{"compound": "Ge7SiC8", "space_group": "P3m1, trigonal", "method": "LDA", "DOS within ~0.4 eV of EF [states/eV per atom]": 0.171}
{"compound": "TiSiC2", "space_group": "P3m1, trigonal", "system": "+2% biaxial strain in the (0001) plane", "method": "LDA", "mean atomic volume [Å³/atom]": 11.7}
{"compound": "GeSiO4", "space_group": "P63, hexagonal", "method": "MACE-MPA-0 (machine-learned potential)", "remark": "without LO-TO splitting", "highest-frequency Γ mode without LO–TO splitting [cm^-1]": 1142}
{"compound": "CoNi3Al4", "space_group": "Pm, monoclinic", "method": "MACE-MPA-0 (machine-learned potential)", "E_f [eV/atom]": -0.53}
{"compound": "GeSi3O8", "space_group": "Cmmm, orthorhombic", "method": "GW (G₀W₀@PBE)", "theoretical energy gap [eV]": 6.63}
{"compound": "K2Si3C", "space_group": "R32, rhombohedral", "system": "on the lattice of Ba2Si3C", "method": "GGA-PBE", "avg. NN distance rNN [angstrom]": 2.355, "average K-site bond length (first coordination sphere) [angstrom]": 3.704}
{"compound": "GaAlNP", "space_group": "Pmm2, orthorhombic", "system": "-1% biaxial strain in the (001) plane", "method": "GGA-PBE", "strain energy [meV atom⁻¹]": 1.730, "mean in-plane stress σ∥ (positive = tensile) [GPa]": -1.750}
{"compound": "Nb6Ni16Ge6Si", "space_group": "Fm-3m, cubic", "method": "GGA-PBE", "E_f [eV/atom]": -0.41}